DFT results

[r2SCAN+U] Li4MnTiO6 [C2]: net magnetic moment = 0.25 μB per atom
[HSE] copper oxychloride [P2_1/m, No. 11]: calculated band gap = 3.54 eV
[r2SCAN+rVV10] La2YScSb4 [P2/m, No. 10]: electrons per atom (filled shells, La 5d) = 2.0, electrons per atom (filled shells, La 4f) = 0.2, band centre from the Fermi level (filled shells, La 4f) = -1.36 eV, electrons per atom (filled shells, Y 4d) = 2.0, electrons per atom (filled shells, Sc 3d) = 1.7, band centre from the Fermi level (filled shells, Sc 3d) = -1.76 eV
[r²SCAN] Ta4NiSi [I422, No. 97]: interband ε2 (0.5 eV) = 65, interband ε2 (0.75 eV) = 61, interband ε2 (1 eV) = 42, interband ε2 (1.25 eV) = 38, interband ε2 (1.5 eV) = 28, interband ε2 (2 eV) = 18
[r²SCAN] BaIrSn2Ge [I4mm, No. 107]: field gradient Vzz (Ba) = 3.34 ×10²¹ V/m², field gradient's asymmetry (Ba) = 0.00, quadrupole coupling size (Ba) = 19.1 MHz, highest NQR line (Ba) = 9.53 MHz, field gradient Vzz (Sn) = 30.0 ×10²¹ V/m², field gradient's asymmetry (Sn) = 0.12
[HSE] Mn12O5F19 [P1, No. 1]: calculated gap of one spin = 6.17 eV
[r2SCAN+rVV10] CsTlPaCl6 [P-31c, No. 163]: volume = 34.8 Å³ per atom
[r²SCAN] pyrite-type CdS2: bulk modulus = 67 GPa
[r2SCAN+rVV10] C17H13BrN4O2 [P-1, No. 2]: electron density of states mass = 4.1 m_e, effective density of conduction states at 300 K = 2.1e+20 per cm³, distance to the next conduction band = 0.05 eV, hole mass = 9.0 m_e, hole density of states mass = 8.5 m_e, effective density of valence states at 300 K = 6.2e+20 per cm³
[r²SCAN] Sc2Cu3Ga [Fmmm]: mean Bader charge (Sc) = 1.55 e, mean Bader charge (Cu) = -0.80 e, mean Bader charge (Ga) = -0.72 e
[r²SCAN] Y4AuZn2Al [R-3m]: states at the Fermi level = 0.59 per eV per atom
[HSE] RbTl2USe4 [P2/m, No. 10]: calculated least direct gap = 1.18 eV